Computed values

a-SiO₂ (4.1 OH/nm²), surface O atom (bonded to Si, and to Si of the adsorbate; 0.3 Å below the adsorbate-free surface's top heavy atom; one of 2 alike) beside the adsorbed product of the step O-H* + O-SiCl3* → (O)2SiCl2* + HCl (earlier: SiCl4 binds at O-H and loses Cl as HCl), at a coverage of 0.69/nm² by r2SCAN on r2SCAN+rVV10 geometries (remark: one small patch, and a learned potential made the glass; the surface is metastable, as it has a lower form; the product may have lower forms) -> Bader charge of O (ground state) -1.61 e, Bader charge of O (with the core hole, counting its charge) -0.90 e, range of the initial-state O 1s shifts over the like atoms (highest less lowest) 0.24 eV
monoclinic hafnium oxide, F interstitial next to a Si dopant on a Hf site (Fᵢ–Si_{Hf}), charge -1, atom: O with 1 Si at 1.60 Å and 2 Hf at 2.11 to 2.21 Å, 1.6 Å from the defect by r²SCAN -> Bader charge of O (ground state) -1.50 e, change in the Bader charge of O (from the perfect crystal) -0.21 e
hydroxylated α-Al₂O₃(0001) slab carrying 15.3 bridging OH groups per square nanometer of surface, surface O atom (bonded to 2 Al, and to B of the adsorbate; accepting an H bond from O; 0.1 Å above the adsorbate-free surface's top heavy atom) beside the adsorbed product of the step O-H* + B2H6 → O-B2H5* + H2, at a coverage of 0.73/nm² by r2SCAN on r2SCAN+rVV10 geometries (remark: the product may have lower forms) -> Bader charge of O (ground state) -1.61 e, Bader charge of O (with the core hole, counting its charge) -0.94 e